Simulation summary

With r2SCAN, we obtain for Zr3PtC (Imma, No. 74) a theoretical E_g (with SOC) of 0.00 eV.
With r2SCAN, we obtain for Sc5AgAu4 (P4/mmm, No. 123) a hyperbolic window width of 0.00 eV and an interband ε_2 averaged over 800–2500 nm of 18.